We ran r2SCAN with HSE06's shift on a-AlZrOx (Al:Zr = 67:33) (remark: a learned potential made the glass) and found that its computed Tauc optical gap is 5.44 eV and its refractive index at 633 nm is 1.891. We ran r2SCAN with HSE06's shift on a-Hf-Zr-Sc-O-N (cation ratio Hf:Zr:Sc = 48:41:11, N/(N+O) = 0.15) (remark: a learned potential made the glass) and found that its computed Tauc optical gap is 3.80 eV and its refractive index at 633 nm is 2.264. When amorphous Al38Y32Si30 oxynitride with 13% N is calculated with r2SCAN+rVV10 (remark: a learned potential made the glass), the volumetric mass density is 3.707 g/cm^3, the modulus of elasticity in tension is 112 GPa, the average cation coordination is 4.85, the average bond distance is 1.984 Å and the formation energy E_f is -3.08 eV/atom. We ran a learned potential on a-Ga–Ge–Se–S (14 at.% Ga, 25 at.% Ge, 11.6 at.% Se and 49.4 at.% S) and found that its volumetric mass density is 3.445 g/cm^3, its atomic density (N) is 39.21 atoms/nm³ and its average coordination number is 2.867. We ran r2SCAN with HSE06's shift on amorphous Si19Ge14Se67 (remark: a learned potential made the glass; this method failed a lab check: Tauc gap, between like materials) and found that its computed Tauc optical gap is 1.65 eV. We ran r2SCAN on a-HfLaZrOx (Hf:La:Zr = 77:15:8) (remark: a learned potential made the glass) and found that its static dielectric constant is 19.4. We ran r2SCAN+rVV10 on a-ZrNbOx (Zr:Nb = 80:20) (remark: a learned potential made the glass) and found that its volumetric mass density is 5.333 g/cm^3, its modulus of elasticity in tension is 127 GPa, its average cation coordination is 6.41, its average bond distance is 2.105 Å and its formation energy E_f is -3.48 eV/atom. When amorphous hafnium titanium zirconium silicon oxide (Ti/(Hf+Ti+Zr+Si) = 0.2, Zr/(Hf+Ti+Zr+Si) = 0.08, Si/(Hf+Ti+Zr+Si) = 0.06) is calculated with r2SCAN (remark: a learned potential made the glass), the static dielectric constant is 20.0.